DFT results

Compound & System & Functional & Remark & Result \\
\hline
platinum substitution for cobalt at the seven-fold CoSi$_2$(001)/Si(001) interface & 1.69×10¹⁴ per cm² & HSE & the contact is strongly strained; an idealized interface; the same calculation in r2SCAN failed its lab check & energy relative to the main interface site (in place of Co, in the first atomic layer of CoSi2) 0.00 eV; energy relative to the main interface site (in place of Co, in the interior of CoSi2) 0.46 eV \\
C in place of Si at the interface of NiSi(212) on Si(001) & 1.69×10¹⁴ per cm² & r²SCAN & another sort of site lies lower; the contact is strongly strained; an idealized interface; this method failed its lab check & energy relative to the main interface site (in place of Si, in the interior of NiSi) 2.29 eV; energy relative to the main interface site (in place of Ni, in the interior of NiSi) 0.82 eV \\
H as an interstitial at the interface of In0.5Ga0.5As on InP(001) & 1.43×10¹⁴ per cm² & HSE & - & energy relative to the main interface site (as an interstitial, in the interior of InP) 0.00 eV; energy relative to the main interface site (as an interstitial, in the interface) 0.00 eV; energy relative to the main interface site (as an interstitial, in the interior of In0.5Ga0.5As) -0.04 eV \\
S in place of Ge at the interface of GaAs on Ge(001) & 1.55×10¹⁴ per cm² & r²SCAN & - & energy relative to the main interface site (in place of Ge, in the interior of Ge) 0.61 eV; energy relative to the main interface site (in place of Ge, in the seventh atomic layer of Ge) 0.60 eV; energy relative to the main interface site (in place of Ge, in the third atomic layer of Ge) 0.62 eV; energy relative to the main interface site (in place of Ge, in the second atomic layer of Ge) 0.00 eV \\
substitutional Pb on Ge or Si sites at the Ge/Si$_{0.25}$Ge$_{0.75}$(001) interface & 1.59×10¹⁴ per cm² & r²SCAN & the alloy is an ordered stand-in & energy relative to the main interface site (in place of Ge, in the first atomic layer of Ge) 0.01 eV; energy relative to the main interface site (in place of Ge, in the second atomic layer of Ge) 0.00 eV; energy relative to the main interface site (in place of Ge, in the interior of Ge) 0.01 eV \\
Al in place of Si at the interface of NiSi2(110) on Si(110) & 1.59×10¹⁴ per cm² & r²SCAN & an idealized interface; this method failed its lab check & energy relative to the main interface site (in place of Si, in the interior of Si) 1.87 eV; energy relative to the main interface site (in place of Si, in the fifth atomic layer of Si) 1.75 eV; energy relative to the main interface site (in place of Si, in the third atomic layer of Si) 1.57 eV; energy relative to the main interface site (in place of Si, in the first atomic layer of Si) 0.78 eV; energy relative to the main interface site (in place of Si, in the first atomic layer of NiSi2) 0.00 eV; energy relative to the main interface site (in place of Si, in the second atomic layer of NiSi2) 0.00 eV \\
Si/Si$_{0.75}$Ge$_{0.25}$(001) heterostructure with As replacing an interfacial Ge or Si atom & 1.66×10¹⁴ per cm² & r²SCAN & the alloy is an ordered stand-in & energy relative to the main interface site (in place of Si, in the first atomic layer of Si) 0.04 eV; energy relative to the main interface site (in place of Si, in the second atomic layer of Si) 0.00 eV; energy relative to the main interface site (in place of Si, in the interior of Si) 0.01 eV \\
Zr in place of Ni at the interface of NiGe(010) on Ge(001) & 1.55×10¹⁴ per cm² & HSE & another sort of site lies lower; a lone dopant may differ; an idealized interface; the same calculation in r2SCAN failed its lab check & energy relative to the main interface site (in place of Ni, in the second atomic layer of NiGe) 0.00 eV; energy relative to the main interface site (in place of Ge, in the third atomic layer of NiGe) -0.07 eV; energy relative to the main interface site (in place of Ni, in the interior of NiGe) 1.49 eV \\
substitutional Sb impurity (Ge or Si site) at the Si$_{0.5}$Ge$_{0.5}$-on-Si(111) interface & 1.95×10¹⁴ per cm² & HSE & the alloy is an ordered stand-in & energy relative to the main interface site (in place of Si, in the interior of Si) -0.01 eV; energy relative to the main interface site (in place of Si, in the third atomic layer of Si) 0.00 eV; energy relative to the main interface site (in place of Si, in the first atomic layer of Si) 0.00 eV; energy relative to the main interface site (in place of Ge, in the interior of Si0.5Ge0.5) 0.06 eV \\
Si(110)/TiSi(010) heterointerface with In atoms occupying Si sites & 1.59×10¹⁴ per cm² & r²SCAN & the contact is strongly strained; an idealized interface; this method failed its lab check & energy relative to the main interface site (in place of Si, in the interior of Si) 1.55 eV; energy relative to the main interface site (in place of Si, in the fifth atomic layer of Si) 1.43 eV; energy relative to the main interface site (in place of Si, in the third atomic layer of Si) 1.15 eV; energy relative to the main interface site (in place of Si, in the first atomic layer of Si) 0.00 eV; energy relative to the main interface site (in place of Si, in the interior of TiSi) 2.55 eV \\
substitutional P at the SiO$_2$/Si(111) interface, Si site, abrupt interface model & 1.95×10¹⁴ per cm² & r²SCAN & energies inside the oxide are probably several eV too high; an idealized interface; this method failed its lab check & energy relative to the main interface site (in place of O, in the interior of SiO2) 1.66 eV \\
Ge(111)/Y$_3$Ge$_5$(0001) heterointerface with Sb atoms occupying Ge sites & 1.2×10¹⁴ per cm² & HSE & an idealized interface; the same calculation in r2SCAN failed its lab check & energy relative to the main interface site (in place of Ge, in the interior of Ge) 0.92 eV; energy relative to the main interface site (in place of Ge, in the third atomic layer of Ge) 0.76 eV; energy relative to the main interface site (in place of Ge, in the second atomic layer of Y3Ge5) 0.00 eV; energy relative to the main interface site (in place of Ge, in the interior of Y3Ge5) -0.04 eV \\
substitutional Te at the SiO$_2$/Si(111) interface, Si site, abrupt interface model & 1.95×10¹⁴ per cm² & r²SCAN & another sort of site lies lower; energies inside the oxide are probably several eV too high; a lone dopant may differ; an idealized interface; this method failed its lab check & energy relative to the main interface site (in place of Si, in the interior of Si) 0.55 eV; energy relative to the main interface site (in place of Si, in the sixth atomic layer of Si) 0.46 eV; energy relative to the main interface site (in place of Si, in the third atomic layer of Si) 0.44 eV; energy relative to the main interface site (in place of Si, in the second atomic layer of Si) 0.13 eV; energy relative to the main interface site (in place of Si, in the first atomic layer of Si) 0.00 eV; energy relative to the main interface site (in place of O, in the interface) -1.50 eV \\
SiO$_2$/Si$_{0.75}$Ge$_{0.25}$(001) heterojunction with an interfacial Na interstitial & 1.66×10¹⁴ per cm² & HSE & energies inside the insulator are largely the cost of charging the slab; a lone dopant may differ; an idealized interface; this method failed its lab check & energy relative to the main interface site (as an interstitial, in the interior of Si0.75Ge0.25) 2.08 eV; energy relative to the main interface site (as an interstitial, in the interface) 0.00 eV \\
P in place of Sb at the interface of InAs on GaSb(001) & 1.33×10¹⁴ per cm² & HSE & - & energy relative to the main interface site (in place of Sb, in the interior of GaSb) 0.11 eV; energy relative to the main interface site (in place of Sb, in the third atomic layer of GaSb) 0.12 eV; energy relative to the main interface site (in place of Sb, in the first atomic layer of GaSb) 0.00 eV \\
Sb substituting for Si at the C49-TiSi$_2$(010)/Si(001) interface & 1.69×10¹⁴ per cm² & r²SCAN & the contact is strongly strained; a lone dopant may differ; an idealized interface; this method failed its lab check & energy relative to the main interface site (in place of Si, in the interior of Si) 1.11 eV; energy relative to the main interface site (in place of Si, in the sixth atomic layer of Si) 0.94 eV; energy relative to the main interface site (in place of Si, in the third atomic layer of Si) 0.60 eV; energy relative to the main interface site (in place of Si, in the first atomic layer of Si) 0.16 eV; energy relative to the main interface site (in place of Si, in the first atomic layer of C49-TiSi2) 0.00 eV; energy relative to the main interface site (in place of Si, in the interior of C49-TiSi2) 2.02 eV \\
aluminum impurity on the Si site at the Si(001)/SiO$_2$ interface, structural model including a dimer & 1.69×10¹⁴ per cm² & HSE & energies inside the insulator are largely the cost of charging the slab; an idealized interface; this method failed its lab check & energy relative to the main interface site (in place of Si, in the interior of Si) 1.00 eV; energy relative to the main interface site (in place of Si, in the first atomic layer of Si) 0.00 eV \\
La_Si substitutional defect at the Si(001)-SiO$_2$ interface, rough-interface model & 1.69×10¹⁴ per cm² & r²SCAN & energies inside the insulator are largely the cost of charging the slab; a lone dopant may differ; an idealized interface; this method failed its lab check & energy relative to the main interface site (in place of Si, in the interior of Si) 2.84 eV; energy relative to the main interface site (in place of Si, in the sixth atomic layer of Si) 2.84 eV; energy relative to the main interface site (in place of Si, in the third atomic layer of Si) 2.45 eV; energy relative to the main interface site (in place of Si, in the interface) 0.60 eV; energy relative to the main interface site (in place of Si, in the first atomic layer of Si) 0.00 eV; energy relative to the main interface site (in place of Si, in the interior of SiO2) 3.80 eV \\
germanium replacing silicon at the interface between TiN(111) and Si(111) & 1.95×10¹⁴ per cm² & HSE & an idealized interface; the same calculation in r2SCAN failed its lab check & energy relative to the main interface site (in place of Si, in the interior of Si) 0.03 eV; energy relative to the main interface site (in place of Si, in the third atomic layer of Si) 0.00 eV \\
Si(111)/PtSi(110) heterointerface with Ga atoms occupying Si sites & 1.3×10¹⁴ per cm² & r²SCAN & an idealized interface; this method failed its lab check & energy relative to the main interface site (in place of Si, in the interior of PtSi) 0.14 eV \\
Sb in place of Si at the interface of CoSi2(110) on Si(110) & 1.59×10¹⁴ per cm² & r²SCAN & the contact is strongly strained; an idealized interface; this method failed its lab check & energy relative to the main interface site (in place of Si, in the interior of Si) 0.64 eV; energy relative to the main interface site (in place of Si, in the fifth atomic layer of Si) 0.56 eV; energy relative to the main interface site (in place of Si, in the third atomic layer of Si) 0.37 eV; energy relative to the main interface site (in place of Si, in the second atomic layer of Si) 0.24 eV; energy relative to the main interface site (in place of Si, in the first atomic layer of Si) 0.00 eV; energy relative to the main interface site (in place of Si, in the interior of CoSi2) 0.97 eV \\
Zr in place of Ti at the interface of TiSi(111) on Si(001) & 1.12×10¹⁴ per cm² & r²SCAN & an idealized interface; this method failed its lab check & energy relative to the main interface site (as an interstitial, in the interior of Si) 4.30 eV; energy relative to the main interface site (in place of Ti, in the second atomic layer of TiSi) 0.00 eV; energy relative to the main interface site (in place of Ti, in the third atomic layer of TiSi) 0.37 eV; energy relative to the main interface site (in place of Ti, in the interior of TiSi) 0.42 eV \\
Ir_Ni substitutional defect at the interface between NiSi(001) and Si(001) & 1.12×10¹⁴ per cm² & r²SCAN & the contact is strongly strained; an idealized interface; this method failed its lab check & energy relative to the main interface site (in place of Si, in the interior of Si) 2.13 eV; energy relative to the main interface site (in place of Ni, in the third atomic layer of NiSi) 0.05 eV; energy relative to the main interface site (in place of Ni, in the fourth atomic layer of NiSi) 0.00 eV; energy relative to the main interface site (in place of Ni, in the interior of NiSi) 0.09 eV \\
Si(001)/TiSi(101) heterointerface with Te atoms occupying Si sites & 1.69×10¹⁴ per cm² & r²SCAN & a nearly equal site gives another shift; a lone dopant may differ; an idealized interface; this method failed its lab check & energy relative to the main interface site (in place of Si, in the interior of TiSi) 1.46 eV \\